Computed values

| formula | space group | case | method | surface formation energy [J m-2] |
|---|---|---|---|---|
| CoAl7 | C2/m, No. 12 | (010) facet, 7.1 Å thick film | PET-OMat-S (machine-learned potential) | 1.1 |